Computed values

According to PBEsol, TlSe-type InGaTe2 (space group I4/mcm) (+1% uniaxial strain along [100]) has a volume of 28.6 Å³/atom.
According to LDA, VTiZrN3 (space group P3m1) (+2.4% (0001) biaxial strain) has a density of states within about 0.2 eV of the Fermi level of 0.551 states/eV per atom.
According to PET-MAD-S 1.6 (machine-learned potential), WCaSe4 (space group I41/a) has a volume of 27.5 Å³/atom.
At the SevenNet-l3i5 (machine-learned potential) level, CuNi2Co7 (space group P3m1) (at 4 GPa) shows a volume of 10.7 Å³/atom.
At the PBEsol level, In2Se (diindium selenide) (space group Pnnm) (at 8 GPa) shows a volume of 23.3 Å³/atom.
According to MACE-MPA-0 (machine-learned potential), Ba2AsTaO6 (space group Fm-3m) has a lowest optical phonon at the zone centre (negative if imaginary) of -192.3 cm⁻¹.
At the PBEsol level, BiKSTe (space group R3m) shows a lowest optical phonon at the zone centre (negative if imaginary) of 71.52 cm⁻¹, a mean electronic relative permittivity of 10.07 and a long-wavelength refractive index (mean over directions) of 3.174.
According to rev-vdW-DF2, SnZrSe4 (space group Imm2) has a density of states within about 0.2 eV of the Fermi level of 0.111 states/eV per atom.
At the BLYP level, rhombohedral arsenic (under uniaxial strain of +4.5% in the [11-20] direction) (remark: doubtful: the k-mesh, or the interpolation on it, may be too coarse) shows a density of states within about 0.2 eV of the Fermi level of 0.092 states/eV per atom.
At the r2SCAN level, Pb6Ge3Si5 (space group R3m) shows a formation energy of 0.32 eV/atom.
At the HSE12 level, C4N5S3 (space group P-1) (-2% uniaxial strain along [010]) shows a computed band gap of 0.00 eV.
According to r2SCAN, MnNi5Pd2 (space group I4/mmm) has a computed band gap of 0.00 eV.
At the EAM (force field) level, Ni3PtFe4 (space group C2/m) shows a shear modulus (Hill average) of 46.15 GPa, a Young's modulus (Hill average) of 125.9 GPa, a Poisson's ratio (Hill average) of 0.364, a longitudinal speed of sound in a polycrystal of 4.480 km/s, a transverse speed of sound in a polycrystal of 2.072 km/s and an elastic Debye temperature of 308.0 K.
At the r2SCAN level, Ruddlesden-Popper distrontium stannate (space group I4/mmm) shows a volume of 14.9 Å³/atom.
According to rev-vdW-DF2, Sn5SSe5Te4 (space group P3m1) (-2% (0001) biaxial strain) has a volume of 27.5 Å³/atom.
At the r2SCAN level, Al2InLaO6 (space group R32) shows a mean electron effective mass of 0.38 m_e.